rhombohedral In3Te4 (R-3m, no. 166) | vdW-DF-cx | electronic DOS in a window of about ±0.4 eV centered on the Fermi energy: 0.261 states/eV per atom
tetragonal AlTiZrSc (P4/nmm, no. 129), neutral antisite zirconium on the aluminum sublattice, simulation box of 32 atoms | r2SCAN+SOC | electronic DOS in a window of about ±0.4 eV centered on the Fermi energy: 1.042 states/eV per atom
monoclinic Ga3Rh2Sr2 (C2/m, no. 12), substitutional copper on the rhodium site, 1/8 substitution | DFT-LDA (remark: doubtful: the cells may differ in a second way, such as a distortion that only some of them made, so their differences needn't come from the stated change) | electronic DOS in a window of about ±0.4 eV centered on the Fermi energy: 0.444 states/eV per atom
rhombohedral NiCaBa3 (R-3m, no. 166) | HSE06 hybrid DFT | electronic DOS in a window of about ±0.4 eV centered on the Fermi energy: 0.692 states/eV per atom
orthorhombic IrTa (Pmma, no. 51), substitutional vanadium on the iridium site (site 1 of 2), 1/12 substitution | HSE03 | electronic DOS in a window of about ±0.4 eV centered on the Fermi energy: 0.655 states/eV per atom
ScZrSnC (P-6m2), neutral Zr-on-Sc antisite, 32-atom cell | TM | electronic DOS in a window of about ±0.4 eV centered on the Fermi energy: 0.338 states/eV per atom
FePd5Sb (P4/mmm), neutral Fe-on-Pd antisite (10-fold site), 28-atom cell | r2SCAN meta-GGA | electronic DOS in a window of about ±0.4 eV centered on the Fermi energy: 0.429 states/eV per atom | spin polarization P close to the Fermi level: 1.24 % | net spin magnetization integrated over the cell: 2.062 Bohr magnetons | largest single-site spin moment (m_max): 3.698 Bohr magnetons
orthorhombic Sn5Nb (Pmma, no. 51) | vdW-DF3-opt2 | electronic DOS in a window of about ±0.4 eV centered on the Fermi energy: 0.491 states/eV per atom